compound & system & theory & remark & ²⁷Al CQ [MHz] & spin density integrated over the atom's Voronoi cell [electrons] \\
\hline
sapphire (Al₂O₃) & vacant O site complexed with H in an interstitial position, charge 0, spin 1/2, about C1 symmetry, nucleus: Al with 5 O at 1.87 to 2.02 Å, with the most spin & PBEsol on HSE06 geometries & this charge is never the stable one & -4.12 & 0.255 \\